Simulation summary

* HfTiN2 (R-3m), interstitial S: r2SCAN (remark: with one N atom pushed out of its site, with the framework broken) single-atom sulfur binding energy in the host -6.00 eV
* Sr2PdBe(0001) surface (R3m): RPA, on RPBE's structures adsorption energy ΔE_ads of H at the random-phase approximation (RPA) level -0.58 eV